clean β-Si3N4(10-10) surface, surface Si atom (bonded to 3 N, and to Cl of the adsorbate; 0.4 Å above the adsorbate-free surface's top heavy atom; one of 2 alike) beside intact adsorbed HfCl4, at a coverage of 0.76/nm² by r²SCAN ΔSCF on r²SCAN+rVV10 geometries (remark: its lab check passed, but had no case like this; partly dissociated, with a bond stretched by over 18%; at best metastable, as a reacted form is lower) -> EB(Si 2p3/2) (adsorbate-free surface E_vac = 0, calibrated to one experimental line) 108.45 eV, binding energy offset of the silicon 2p3/2 photoemission peak from the substrate's own peak 1.06 eV, Si 2p3/2 BE shift from the substrate line (initial-state part only) 1.07 eV, Si 2p3/2 core-level shift from the substrate line (final-state part only) -0.01 eV
gas-phase ligand exchange PtH(CH3)2Cp + SiH4 → PtH2(CH3)Cp + SiH3CH3 by ωB97M-V//ωB97X-D3(BJ) -> Eckart tunnelling correction κ for the highest-energy TS at 100 °C 1.1, Eckart tunnelling correction κ for the highest-energy TS at 200 °C 1.1, Eckart tunnelling correction κ for the highest-energy TS at 300 °C 1, Eckart tunnelling correction κ for the highest-energy TS at 400 °C 1
Hf0.5Zr0.5O2:Y,W (12.5 and 6.25 cat%, respectively) in the monoclinic P21/c phase, relaxed lattice parameters and positions (zero stress), one Hf13Zr13Y4W2O64 SQS, no configurational averaging by HSE06 on r²SCAN+rVV10 geometries (remark: not checked against measurements) -> computed electronic band gap (counting any defect levels) 3.8 eV
a-Si2N2O, reaction Si-N + HCl → Si-Cl + H-N of one molecule with one Si-N bond, at one 1.72 Å bond picked for a low transition state, with the attacked Si bonded to 1 O and 3 N, and the leaving N to 3 Si at angles of 87° and 122° to the bond, at the transition state by r²SCAN+rVV10 (remark: a learned potential made the glass; the highest of 2 saddles; the attacked bond doesn't fully break) -> imaginary-mode wavenumber with the rest of the host held rigid 614 1/cm, distance between the attacked Si and the leaving N 1.76 Å, distance from the molecule-derived Cl to the attacked Si site 3.20 Å, separation of the migrating hydrogen from the molecule-derived chlorine 1.53 Å, d(N_leaving–H_transferred) 1.35 Å
Ge, N-vacancy complex (N_{Ge}–V_{Ge}), at the measured lattice, charge -2, spin 1/2, about Cs symmetry, nucleus: Ge with 4 Ge at 2.46 to 2.53 Å, 2.53 Å from the atom with the most spin, mean of 2 alike by DD-PBE0 on HSE06 geometries (remark: probably depends on the cell's size; sensitive to the k-mesh) -> spin density integrated over the atom's Voronoi cell 0.064 electrons
amorphous ternary oxide containing indium and gallium in a mole ratio of 2 to 1, O atom (bonded to 2 In and 1 Ga at 2.01 to 2.11 Å), sample 3, generated by quenching, no defect introduced by r²SCAN with semicore states (remark: such values missed their lab check; a learned potential made the glass) -> ¹⁷O quadrupole coupling constant (C_Q) 3.51 MHz
(111) surface of iridium with 25% of its fcc hollows occupied by oxygen in a 2×2 superstructure, Cl atom (bonded to Si; one of 2 alike) of intact adsorbed SiMeCl3, at a coverage of 0.98/nm² by RPBE ΔSCF on r²SCAN+rVV10 geometries (remark: its lab check passed, but had no case like this; at best metastable, as a reacted form is lower; the hole is probably overscreened in this small cell; a charge-transfer final state, so the main line may lie higher) -> Cl 2p3/2 BE (vs. EF, one-point calibration to experiment) 200.07 eV
Ge vacancy near the SiO2/Si0.75Ge0.25(110) interface (Si0.75Ge0.25 strained to Si), in the Si0.75Ge0.25, 6.8 Å away from interface 1, site bonded to 1 germanium and 3 silicon atoms by DFT-HSE06 (remark: one site in one model; one charge is only metastable; a nearby site is lower; a lower state of another sort isn't counted; not converged with the cell's size; this method missed its lab check) -> Fermi level position above the Si0.75Ge0.25 VBM where the stable charge state changes between +1 and 0 -0.30 eV, Ec − E(+1/0), Si0.75Ge0.25 1.20 eV, (+1/0) charge transition level above the a-SiO2 VBM 3.52 eV, conduction band minimum of amorphous SiO2 minus the (+1/0) charge transition level 3.95 eV
gaseous As(OH)(OiPr)2, name: hydroxydiisopropoxyarsine by ωB97M-V//ωB97X-D3(BJ) (remark: not checked against measurements) -> first vertical ionization energy 9.68 eV, adiabatic ionization energy (AIE) 8.92 eV, EA_ad (anion is a loosely bound fragment complex) 0.35 eV, vertical electron detachment energy of the weakly bound anionic fragment complex 1.81 eV
rhombohedral YOF in R-3m, No. 166, Se replacing F by r²SCAN with HSE06 band edges (remark: an unsure finite-size correction; the host's gap may be too narrow; this method missed its lab check) -> (+5/+3) defect level above the top of the valence band 1.77 eV, (+5/+3) defect level below the bottom of the conduction band 4.87 eV, (+3/+1) defect level above the top of the valence band 1.83 eV, (+3/+1) defect level below the bottom of the conduction band 4.81 eV
clean GaN(10-10) surface with an adsorbed Mg_3 cluster, most stable horizontal arrangement by r²SCAN+rVV10 -> d_min(Mg-Mg) in the cluster 3.00 Å, closest contact with a surface N atom 2.05 Å, cluster charge by Bader (QTAIM) partitioning 3.44 e, cluster-projected net spin moment, Hirshfeld scheme 0.7 Bohr magnetons, metal–support adhesion energy of the whole cluster, with the free cluster held in its adsorbed shape (positive if bound) 5.52 eV
F impurity in a Σ3 [1-10](112) symmetric tilt boundary of FCC Al, dopant on Al site, 5.12 dopant atoms/nm² by PBEsol + Landauer transport (remark: the same calculation in r2SCAN missed its lab check on pure metals' clean boundaries; the solute changed the boundary's structure; may not be converged) -> segregation-induced change in GB specific resistance 0.383 fΩ m², RA product 0.679 fΩ m², mean electron reflectivity 50.4 %, area-normalized Landauer conductance 0.7419 ×10¹⁵ S/m²
P_Si + H near the HfO2/SiO2/Si0.75Ge0.25(001) interface, Si0.75Ge0.25 pseudomorphically strained to Si, 7.3 Å inside Si0.75Ge0.25 from interface 1, the top Si0.75Ge0.25 (001) surface capped by SiO2 by HISS (remark: one site in one model; the passivant doesn't stay bonded at the defect; its depth differs with its charge; not checked against measurements) -> energy gain on capture of a neutral H atom from vacuum (Fermi level at the centre of the Si0.75Ge0.25 gap, positive if exothermic) 0.97 eV, H removal energy referenced to the free atom at EF = Ev + Eg of Si0.75Ge0.25 (positive if bound) 1.56 eV
ordered In0.5Ga0.5As, PKA on the Ga sublattice, CuAu ordering of the zinc blende lattice, 4-fold coordinated by As, 144-atom cell, 0 K, [-0.75 1 0.93] recoil 65° away from the closest bond, line 2.0 Å from the In atom 3.6 Å ahead, one 8.29 eV event by r²SCAN molecular dynamics -> recoil atom kinetic energy after 58.42 fs 3.34 eV, recoil atom kinetic energy after 89.14 fs 1.50 eV, recoil atom kinetic energy after 135.65 fs 0.63 eV, recoil atom kinetic energy after 195.65 fs 0.31 eV, recoil atom kinetic energy after 293.15 fs 0.09 eV, recoil atom kinetic energy after 435.65 fs 0.01 eV
gas-phase reaction of Ir(CH2CHCH2)(CO)2 with CH3OH giving the oxidative-addition product IrH(CH2CHCH2)(CH3O)(CO)2 by transition-state theory with Eckart tunneling on CCSD(T)//ωB97X-D3(BJ) (remark: the same calculation in ωB97M-V missed its lab check on rates; may be far slower at low pressure; its basis overbinds saddles with such heavy atoms, so the barrier is probably too low) -> common logarithm of the high-pressure limiting rate coefficient in cm³ molecule⁻¹ s⁻¹ at 100 °C -32.7, common logarithm of the high-pressure limiting rate coefficient in cm³ molecule⁻¹ s⁻¹ at 200 °C -29.0, common logarithm of the high-pressure limiting rate coefficient in cm³ molecule⁻¹ s⁻¹ at 300 °C -26.5, common logarithm of the high-pressure limiting rate coefficient in cm³ molecule⁻¹ s⁻¹ at 400 °C -24.7
zircon-type ZrSiO4, Y replacing Zr, charge 0, spin 1/2, about C1 symmetry, nucleus: Si with 4 O at 1.61 to 1.66 Å, 2.93 Å from the atom with the most spin by DFT-HSE06 (remark: the defect's images may have set the spin's place; the isotropic part lacks core polarization) -> ²⁹Si Fermi contact term 12.9 MHz, A_dip(²⁹Si) (A∥ = A_iso + 2A_dip) -0.55 MHz